MACE-MPA-0 (machine-learned potential) run on spinel Mg2SiO4, neutral oxygen-site vacancy (VO), vs. pure elements, 28 atoms/cell finished: E_form = 6.74 eV
revPBE run on Si3C2Ge [Pmm2], neutral carbon-site vacancy (VC) (site 2 of 3), vs. pure elements, 24 atoms/cell (remark: doubtful: it includes the strain energy of another functional's geometry) finished: E_form = 2.21 eV
PET-OMat-S (machine-learned potential) run on Ru5Pt [P-6m2], neutral ruthenium-site vacancy (VRu) (site 1 of 3), (0001) biaxial strain ε = +1.5%, 24-atom cell, Ru-rich limit finished: E_form = 2.23 eV
SevenNet-0 (machine-learned potential) run on HfN [P6_3/mmc], neutral hafnium-site vacancy (VHf), Hf-rich limit, 36-atom supercell finished: E_form = 3.22 eV
PBE run on MoGeSi [I4mm], neutral carbon interstitial (C(i)), vs. pure elements, 27 atoms/cell (remark: doubtful: it includes the strain energy of another functional's geometry) finished: E_form = 4.12 eV
PBE run on CsLiBr2 [P4/nmm], neutral bromine-site vacancy (VBr) (6-fold site), vs. pure elements, 32 atoms/cell finished: E_form = 4.14 eV
WC run on Sn2GeSiO8 [Cmmm], neutral tin-site vacancy (VSn), vs. pure elements, 24 atoms/cell (remark: doubtful: it includes the strain energy of another functional's geometry) finished: E_form = 9.37 eV
MACE-MPA-0 (machine-learned potential) run on Hf2SnGeO8 [Immm], neutral oxygen-site vacancy (VO) (next to 1 Ge, 1 Hf and 1 Sn), vs. pure elements, 36 atoms/cell finished: E_form = 4.21 eV
PBEsol run on InAl2P3 [Imm2], neutral phosphorus-site vacancy (VP) (next to 3 Al and 1 In), vs. pure elements, 30 atoms/cell finished: E_form = 3.75 eV
PBEsol run on LuScSi2O7 [C2], neutral oxygen-site vacancy (VO) (site 2 of 4), vs. pure elements, 33 atoms/cell finished: E_form = 6.05 eV
PBE run on In2GaTe3 [P-3m1], neutral indium-site vacancy (VIn), vs. pure elements, 24 atoms/cell (remark: doubtful: it includes the strain energy of another functional's geometry) finished: E_form = 0.33 eV
LDA run on GaAl5N6 [P3m1], neutral oxygen interstitial (O(i)), vs. pure elements, 48 atoms/cell (remark: doubtful: it includes the strain energy of another functional's geometry) finished: E_form = 0.48 eV
r2SCAN+D3(BJ)-ATM run on HfZr7N8 [C2/m], neutral hydrogen interstitial (H(i)), vs. pure elements, 32 atoms/cell (remark: doubtful: it includes the strain energy of another functional's geometry) finished: E_form = 1.26 eV
PET-OMat-S (machine-learned potential) run on SnSi5 [P3m1], neutral Si vacancy (site 5 of 5), 24-atom cell, Sn-rich finished: E_form = 3.29 eV
MACE-MPA-0+D3(BJ) (machine-learned potential) run on WSSe [P-6m2], neutral W vacancy (next to 6 Se), 24-atom cell, from the pure elements finished: E_form = 3.27 eV
PBEsol run on RuCuAl4 [P4/mmm], neutral ruthenium-site vacancy (VRu), vs. pure elements, 24 atoms/cell finished: E_form = 2.49 eV